Calculated properties

Within ωB97M-V//PBE0-D3(BJ), the gas-phase reaction W(NH2)6 → W(NH2)5 + NH2 (remark: not checked against measurements) is found to have a bond dissociation enthalpy at 298 K of 205.7 kJ/mol, a Gibbs energy of reaction at 298 K and 1 bar of 146 kJ/mol, a Gibbs energy of reaction at 500 K and 1 bar of 105 kJ/mol and a Gibbs energy of reaction at 700 K and 1 bar of 65 kJ/mol.
the gas-phase reaction Pt(CO)3(NH3) → Pt(CO)3 + NH3 was studied in PBE0-D3(BJ) (remark: not checked against measurements), where its bond dissociation enthalpy at 298 K equals 19.3 kJ/mol and its reaction entropy at 298 K and 1 bar equals 125 J/(mol K).
Within PBE0-D3(BJ), the gas-phase reaction GaMeCl2 → GaCl2 + Me (remark: not checked against measurements) is found to have a bond dissociation enthalpy at 298 K of 306.2 kJ/mol and a reaction entropy at 298 K and 1 bar of 147 J/(mol K).
Within r²SCAN-D4//PBE0-D3(BJ), the gas-phase reaction Ir(dmp)3 → Ir(dmp)2 + dmp (dmp: 3-dimethylaminopropyl) (remark: not checked against measurements) is found to have a bond dissociation enthalpy at 298 K of 263.9 kJ/mol.
the gas-phase reaction InMe2(OCH2CF3) → InMe2 + OCH2CF3 was studied in PBE0-D3(BJ) (remark: not checked against measurements), where its bond dissociation enthalpy at 298 K equals 341.1 kJ/mol and its reaction entropy at 298 K and 1 bar equals 186 J/(mol K).
the gas-phase reaction AlH2(OtBu) → AlH(OtBu) + H was studied in ωB97M(2)//PBE0-D3(BJ) (remark: not checked against measurements), where its bond dissociation enthalpy at 298 K equals 354.8 kJ/mol.
the gas-phase reaction Ni(allyl)(hfac) → Ni(hfac) + allyl (hfac: hexafluoroacetylacetonato) was studied in CCSD(T)//PBE0-D3(BJ) (remark: not checked against measurements; the program warned about an electronic state), where its bond dissociation enthalpy at 298 K equals 297.6 kJ/mol.
the gas-phase reaction ZnCl(NEtMe) → Zn(NEtMe) + Cl was studied in r²SCAN-D4//PBE0-D3(BJ), where its bond dissociation enthalpy at 298 K equals 443.1 kJ/mol.
Within ωB97M-V//PBE0-D3(BJ), the gas-phase reaction WCl5(OiPr) → WCl4(OiPr) + Cl is found to have a bond dissociation enthalpy at 298 K of 199.9 kJ/mol, a Gibbs energy of reaction at 298 K and 1 bar of 158 kJ/mol, a Gibbs energy of reaction at 500 K and 1 bar of 129 kJ/mol and a Gibbs energy of reaction at 700 K and 1 bar of 101 kJ/mol.
the gas-phase reaction GeCl4(NHMe2) → GeCl4 + HNMe2 was studied in ωB97M(2)//PBE0-D3(BJ) (remark: not checked against measurements), where its bond dissociation enthalpy at 298 K equals 31.7 kJ/mol.
the gas-phase reaction Zn(NiPr2)2 → Zn(NiPr2) + NiPr2 was studied in ωB97M-V//PBE0-D3(BJ) (remark: not checked against measurements), where its bond dissociation enthalpy at 298 K equals 312.0 kJ/mol, its Gibbs energy of reaction at 298 K and 1 bar equals 249 kJ/mol, its Gibbs energy of reaction at 500 K and 1 bar equals 203 kJ/mol and its Gibbs energy of reaction at 700 K and 1 bar equals 158 kJ/mol.
Within ωB97M(2)//PBE0-D3(BJ), the gas-phase reaction As(SH)3 → As(SH)2 + SH (remark: not checked against measurements) is found to have a bond dissociation enthalpy at 298 K of 243.3 kJ/mol.